Simulation summary

triclinic C$_{20}$H$_{20}$MnN$_{2}$O$_{8}$ [P$\bar{1}$, No. 2] by r²SCAN+rVV10 → mean N Bader volume 14.1 Å3, mean H Bader volume 5.1 Å3, mean Mn Bader volume 10.1 Å3, mean C Bader volume 9.3 Å3, mean O Bader volume 15.9 Å3
triclinic C$_{15}$H$_{13}$N$_{3}$OS$_{2}$ [P$\bar{1}$, No. 2] by r²SCAN+rVV10 → mean C Bader volume 9.9 Å3, mean H Bader volume 6.2 Å3, mean O Bader volume 18.6 Å3, mean N Bader volume 15.2 Å3, mean S Bader volume 26.6 Å3
orthorhombic Tm$_{2}$Pt intermetallic [Pnma, No. 62] by r²SCAN → mean Tm Bader volume 17.4 Å3, mean Pt Bader volume 35.9 Å3
Sr2RhHfO6 [Fm-3m] by r²SCAN → mean Sr Bader volume 16.4 Å3, mean Rh Bader volume 10.3 Å3, mean Hf Bader volume 9.4 Å3, mean O Bader volume 12.7 Å3
Mg6Cu16Si7-type Ta$_{6}$Ni$_{16}$Ge$_{7}$ by r²SCAN → mean Ta Bader volume 14.7 Å3, mean Ni Bader volume 11.6 Å3, mean Ge Bader volume 12.7 Å3
monoclinic C$_{5}$H$_{2}$N$_{2}$O$_{6}$U [C2/c, No. 15] by r²SCAN+rVV10 → mean U Bader volume 14.8 Å3, mean C Bader volume 7.4 Å3, mean O Bader volume 16.4 Å3, mean N Bader volume 13.7 Å3, mean H Bader volume 3.4 Å3
Cs2RaI4 [C2/m] by r²SCAN+rVV10 → mean Cs Bader volume 41.7 Å3, mean Ra Bader volume 34.1 Å3, mean I Bader volume 59.7 Å3
monoclinic gallium aluminum chromium sulfide (GaAl$_{2}$CrS$_{6}$) [C2/c, No. 15] by r²SCAN → mean Ga Bader volume 10.4 Å3, mean Al Bader volume 5.3 Å3, mean Cr Bader volume 9.9 Å3, mean S Bader volume 26.6 Å3
LuHfF7 [P21] by r²SCAN → mean Lu Bader volume 11.2 Å3, mean Hf Bader volume 9.8 Å3, mean F Bader volume 15.2 Å3
tetragonal nickel gallium sulfide (Ni$_{9}$Ga$_{2}$S$_{2}$) [I$\bar{4}$m2, No. 119] by r²SCAN → mean Ni Bader volume 11.1 Å3, mean Ga Bader volume 11.1 Å3, mean S Bader volume 16.7 Å3
Na2BeF4 [P21/c] by r²SCAN → mean Na Bader volume 8.3 Å3, mean Be Bader volume 1.3 Å3, mean F Bader volume 16.6 Å3
monoclinic SbAsSe$_{3}$ [P2$_{1}$/m, No. 11] by r²SCAN+rVV10 → mean Sb Bader volume 22.5 Å3, mean As Bader volume 20.1 Å3, mean Se Bader volume 29.1 Å3
EuMoO4F [P21/c] by r²SCAN → mean Eu Bader volume 14.5 Å3, mean Mo Bader volume 10.3 Å3, mean O Bader volume 15.6 Å3, mean F Bader volume 14.4 Å3
triclinic V$_{4}$OF$_{11}$ [P1, No. 1] by r²SCAN+U → mean V Bader volume 7.5 Å3, mean O Bader volume 14.9 Å3, mean F Bader volume 14.0 Å3
orthorhombic beryllium tungsten nitride (Be$_{3}$WN$_{4}$) [Pmn2$_{1}$, No. 31] by r²SCAN → mean Be Bader volume 1.6 Å3, mean W Bader volume 10.6 Å3, mean N Bader volume 14.0 Å3
MnGa [I41/amd] by r²SCAN → mean Mn Bader volume 12.7 Å3, mean Ga Bader volume 15.5 Å3